DFT results

We ran r2SCAN meta-GGA on CaBiF5 in P21/c and found that its calculated minimum direct band gap with spin-orbit coupling is 4.49 eV. We ran r2SCAN meta-GGA on tetragonal Mg2FeRh5B2 in P4/mbm, No. 127 and found that its avg. Bader vol. (Mg) is 5.3 Å3, its avg. Bader vol. (Fe) is 10.7 Å3, its avg. Bader vol. (Rh) is 18.1 Å3 and its avg. Bader vol. (B) is 7.3 Å3.